formula	method	valence offset (film less substrate) [eV]	conduction offset (film less substrate) [eV]
InGaP₂(100) [zincblende (110)]/tetragonal GeO₂(110) stack	r2SCAN+rVV10 with HSE06 band edges	2.09	0.117
Na₃OCl(100)/Si(100) stack, fit 2	r2SCAN+rVV10 with HSE06 band edges	-2.76	-0.210
C2/m Y2Si2O7(010) on I-42d CuInSe2(110)	r2SCAN+rVV10 with HSE06 band edges	-2.46	3.42
R3m InSe(0001) on R-3m NaYS2(0001)	r2SCAN+rVV10 with HSE06 band edges	-1.05	-3.10
R-3c IrF3(10-14) on Fm-3m BaTe(100), fit 2	r2SCAN+rVV10 with HSE06 band edges	-0.339	0.847
LaSeF(101̄4)/BaHCl(001) stack, fit 3	r2SCAN+rVV10 with HSE06 band edges	0.811	-1.17
Ama2 Sr2GeSe4(010) on F-43m InP(110)	r2SCAN+rVV10 with HSE06 band edges	-0.886	0.365
MgO(100)/Ca₂Si(100) stack	r2SCAN+rVV10 with HSE06 band edges	-4.34	1.68
Ba₂SnO₄(001)/PbS(100) stack	r2SCAN+rVV10 with HSE06 band edges	-2.57	1.41
VFeSb(110)/TaON(111) stack	r2SCAN+rVV10 with HSE06 band edges	1.71	0.0807
SrO₂(001)/La₂O₂S(0001) stack	r2SCAN+rVV10 with HSE06 band edges	-0.529	0.0927
SnS(100)/CaIn₂P₂(101̄0) stack	r2SCAN+rVV10 with HSE06 band edges	-1.54	-1.45
InAs(111)A/CaMg₂As₂(0001) stack	r2SCAN+rVV10 with HSE06 band edges	0.195	-1.36
GaP(111)B/SrMg₂As₂(0001) stack, fit 2	r2SCAN+rVV10 with HSE06 band edges	0.807	1.16
I4/mmm Bi2O2Se(112) on Pnma Ca2GeO4(100)	r2SCAN+rVV10 with HSE06 band edges	1.97	-2.53
LiOH(001)/LiZnN(110) stack, fit 2	r2SCAN+rVV10 with HSE06 band edges	-3.77	0.521